Simulation summary

We ran MS2 on neutral C on the N site (CN) (site 5 of 5) in monoclinic Hf₃Zr₃CN₅ (Cm) (36-site supercell) and found that its density of states within about 0.4 eV of the Fermi energy is 0.256 states/eV per atom. We ran revPBE on the (100) surface of In5P3Bi2 (I-4m2) (6.6 Å film) and found that its density of states within about 0.2 eV of the Fermi energy is 0.158 states/eV per atom.